First-principles data

When B3AsO6 (space group R3) is calculated with the RPA on formation and cohesion (on r2SCAN's orbitals) (remark: from grey As), the formation energy by the RPA is -2.26 eV per atom. When AlSi2C2N (space group P6_3mc) is calculated with the RPA on formation and cohesion (on r2SCAN's orbitals), the formation energy by the RPA is -0.74 eV per atom and the cohesive energy by the RPA is 5.93 eV per atom. When SiB5C (space group Cm) is calculated with the RPA on formation and cohesion (on r2SCAN's orbitals), the formation energy by the RPA is -0.03 eV per atom and the cohesive energy by the RPA is 5.68 eV per atom. When CoAl2 (space group Fddd) is calculated with the RPA on formation and cohesion (on r2SCAN's orbitals) (remark: from ferromagnetic hcp Co), the formation energy by the RPA is -0.38 eV per atom.